r²SCAN+rVV10 gives Hf replacing Mo near the interface of amorphous HfO2 on a single MoS2 layer (3.0 Å into monolayer MoS2 from interface 2, site bonded to 6 S) (remark: one site in one model; a broken-symmetry spin state) an ε(+1/0) − E_VBM (monolayer MoS2) of 0.00 eV and an ε(0/-1) − E_VBM (monolayer MoS2) of 0.49 eV.